Computed values

GGA-PBEsol run on Ruddlesden–Popper Sr3Ti2O7 [I4/mmm], iron at the titanium position (Fe_Ti), 1 in 4 finished: total spin magnetic moment of the cell = 1.999 Bohr magnetons
PET-MAD-S 1.6+D3(BJ) (machine-learned potential) run on InGa5As6 [P3m1] finished: volume per atom = 23.4 A^3/atom
MACE-MPA-0 (machine-learned potential) run on monoclinic Cd2Zn4S3TeSe2 [Cm] finished: polycrystalline shear wave velocity = 2.014 km/s, Debye temperature from elastic wave velocities = 230.6 K
GGA-PBE run on rhombohedral GeP3 [R-3m], neutral germanium-on-phosphorus antisite (Ge_P), 32-atom cell, Ge-rich (remark: doubtful: it includes the strain energy of another functional's geometry) finished: formation energy E_f = 0.52 eV